First-principles data

Calculations on Si substituting for Ga in In2GaP3 (Pmn21) (1 in 4) with MS0 (remark: doubtful: it includes the strain energy of another functional's geometry) yield a substitutional energy of 1.39 eV. With rMS-RPBEl, we obtain for the (11-20) surface of CsNaPH (P3m1) (20.3 Å film) an E_vac − E_VBM of 2.70 eV. With r²SCAN, we obtain for the (11-20) surface of ordered MgSe0.25Te0.75 (R3m) (4.5 Å thick) a conduction band minimum below the vacuum level of 2.81 eV. Calculations on the (11-20) surface of Th2N2Se (P-3m1) (8.0 Å film) with mBEEF yield a conduction band minimum below the vacuum level of 2.31 eV.